Crystal; Space group; Theory; Largest long-lived d-shell local moment in the paramagnetic state [μ_B]; Largest equal-time local magnetic moment of any d shell [μ_B]; Quasiparticle mass enhancement 1/Z
GeNi3Rh4; I4/mmm; PBEsol+DMFT; 0.254; 1.233; 1.481